crystal, system, theory, remark, "Al 2p3/2 binding energy (referenced to the Fermi level, calibrated to one measured line) [eV]", XPS chemical shift of Al 2p3/2 from the substrate component [eV], initial-state term of ΔE_B(Al 2p3/2) relative to the substrate line [eV], final-state contribution to the Al 2p3/2 core-level shift relative to the substrate peak [eV]
bare (111)-oriented aluminum surface, "surface Al atom (bonded to 9 Al, and to Cl of the adsorbate; 0.2 Å above the adsorbate-free surface's top heavy atom) beside the adsorbed product of the step SiH2Cl* → SiH2* + Cl* (earlier: SiH2Cl2 dissociates at its bond to Cl), θ = 0.91 nm⁻²", r2SCAN ΔSCF on r2SCAN+rVV10 geometries, "its lab check passed, but had no case like this; the product may have lower forms", 73.01, 0.36, 0.29, 0.07